DFT results

Task: estimate the LAK on r²SCAN geometries result for an O atom (bonded to 2 In and 1 Ga at 1.86 to 2.10 Å) in low-density a-InGaZnO4 (ρ = 5.53 g/cm³) (quenched sample no. 6, free of defects) (remark: such values missed their lab check; a learned potential made the glass).
Answer: C_Q(¹⁷O) 4.40 MHz